Computed values

Within r2SCAN-D4/SMD//B3LYP-D4, the aqueous cleavage of the Si-O bond of Si(CH3)3-OSiH3 (a cluster model of a low-k organosilicate) by water (helped by H2PO4⁻) (microsolvated by 3 additional H2O, c(etchant) = 1 mol/L, direct path without an adduct) (remark: this method missed its lab check) is found to have a Gibbs free energy of the reactant complex relative to the separated reactants at 25 °C of 19.1 kJ/mol, a ΔG‡ relative to separated reactants (Si-O forming, Si-O breaking, 4 H transfers, 25 °C) of 130.9 kJ/mol and a G(product complex) − G(separated reactants) at 25 °C of 25.1 kJ/mol.

Within ωB97M-V//PBE0-D3(BJ), the gas-phase reaction [Ca(OEt)2]2 → 2 Ca(OEt)2 (remark: not checked against measurements) is found to have a 298 K dissociation enthalpy of 241.2 kJ/mol, a reaction Gibbs energy, ΔrG, at T = 298 K and p = 1 bar of 176 kJ/mol, a reaction Gibbs energy, ΔrG, at T = 500 K and p = 1 bar of 129 kJ/mol and a reaction Gibbs energy, ΔrG, at T = 700 K and p = 1 bar of 82 kJ/mol.

Within ωB97X-D3(BJ), gaseous TaCl4(OCH2CF3)⁺ (doublet, rearranged, cation of: tetrachloro(2,2,2-trifluoroethoxo)tantalum) is found to have a zero-point energy correction of 1.467 eV.

Within rev-vdW-DF2//r2SCAN+rVV10, the reaction Mo(PhEt)2 → Mo(PhEt)* + PhEt* (Mo(PhEt)2 = bis(ethylbenzene)molybdenum) at a full inhibitor layer of bis(dimethylamino)dimethylsilane (bound by SiMe2(NMe2)2 → SiC6H17N2* + ½ H2; 2.0 per nm²) on bare Mo(110) slab (1.54 nm² supercell) (remark: not checked against measurements; a structure isn't fully relaxed; the inhibitors move aside, over an unknown barrier) is found to have an energy change of reaction from isolated reactants to adsorbed products of -0.71 eV.

Zn and Mo co-doped wurtzite GaN (12.5% and 4.17% of cation sites, respectively) (no applied stress, one SQS realization with cell contents Ga40Zn6Mo2N48) was studied in PBEsol (remark: not checked against measurements; the gap is narrow, which makes responses unsure), where its basal-plane static dielectric constant at fixed strain equals 12.07 and its ε33^S (static) equals 14.29.

Within LDA, scandium and vanadium co-doped ZrO2, monoclinic P21/c polymorph, 9.38% and 9.38% of cation sites respectively (no applied stress, one SQS realization with cell contents Zr26Sc3V3O64) is found to have a mean static relative permittivity at constant strain of 23.5, a minimum principal static dielectric constant (clamped, constant strain) of 18.3, an intermediate principal value of the clamped static dielectric tensor of 25.3 and a highest principal static relative permittivity at constant strain of 26.8.

the reaction NiCp(NO)(g) + 2 SiH3N(CH3)2(g) → NiSi2(s) + CpH(g) + 2 CH3NCH2(g) + 7/2 H2(g) + NO(g) was studied in ωB97M(2) with measured sublimation enthalpies and rev-vdW-DF2's formation energy of the solid (remark: the same calculation in ωB97M-V missed its lab check), where its enthalpy change of the reaction at 298 K equals 2.68 eV.

An O atom (bonded to 3 In and 1 Zn; 3.49 Å from the defect) at interstitial H (charge -1; as H on metal; nearest metals Zn at 1.7 Å, In at 1.8 Å, Zn at 3.0 Å, In at 3.2 Å and In at 3.3 Å) in non-crystalline In-Zn oxide of metal composition In:Zn = 2:1 was studied in HSE06 on r2SCAN geometries (remark: such values missed their lab check; a learned potential made the glass; usually not the lowest form at this charge), where its ¹⁷O quadrupole coupling C_Q (eQV_zz/h) equals -1.92 MHz.